First-principles data

formula; space group; case; theory; remark; result
KCaBr3; Pnma; (101) surface; r2SCAN+rVV10; -; surface energy γ 0.34 J m⁻²
YThMn4Ge4; P4/mmm; -; r2SCAN; -; "maximum local magnetic moment 3.55 μ_B; magnetization 0.00 T; absolute spin polarisation at the Fermi level 0.00 %; energy advantage of parallel spin alignment over the best alternative arrangement -95 meV per magnetic atom"
nickel(IV) oxide; R-3m, No. 166; -; r2SCAN+U; -; "optical permittivity ε_opt 8.86; lowest zone-centre optical mode frequency 541 cm^-1; frequency of the highest optical mode at the Γ point (LO–TO splitting included) 696 cm^-1"
Ti2AlSb3(001) surface; P-4m2, No. 115; -; r2SCAN; -; WF 4.60 eV
Ti16GeSi31; C2, No. 5; -; r2SCAN; -; "calculated density 4.22 g/cc; energy relative to competing phases 29 meV per atom; E_coh per atom 5.17 eV atom⁻¹; N(E_F) 0.35 per eV per atom"
KSnTe2; I4/mcm, No. 140; -; HSE06; -; theoretical VBM–CBM gap 0.00 eV
K3BaNb4O12; Im-3m, No. 229; -; r2SCAN; -; "calculated density 5.21 g/cc; energy relative to competing phases 0 meV per atom; E_coh per atom 6.10 eV atom⁻¹; N(E_F) 0.15 per eV per atom"
double perovskite Ba2NiMoO6; -; -; r2SCAN+U+rVV10; -; "calculated density 6.72 g/cc; energy relative to competing phases -34 meV per atom"
La23AgAl72; P-6m2, No. 187; -; r2SCAN; -; magnetic moment per atom 0.00 μB per atom
rock-salt YSe; Fm-3m; -; r2SCAN+rVV10; -; formation energy from the elements -2.04 eV atom⁻¹
indium monoarsenide; -; -; HSE06 with spin-orbit coupling; -; "offset of the lowest direct bandgap above the fundamental bandgap (HSE06 hybrid functional with spin–orbit interaction) 0.00 eV; spin–orbit lowering of the HSE06 gap E_g 0.13 eV"
LiCN; Pnma; (011) surface; band alignment in G0W0 (on r2SCAN's bands); about 0.3 eV more on a face of like energy; "G₀W₀ ionization energy (IE) of the lowest-energy facet 10.07 eV; electron affinity χ of the lowest-energy surface from G_0W_0 0.61 eV"